Sr2Pb3O8 (C2/m) / r2SCAN / density of states effective mass for electrons 0.38 m_0 / CB effective density of states at 300 K 5.9e+18 cm⁻³ / CB1–CB2 separation 2.38 eV / mh 6.3 m_0 / m*_DOS,h 15 m_0 / valence-band effective DOS at 300 K 1.4e+21 cm⁻³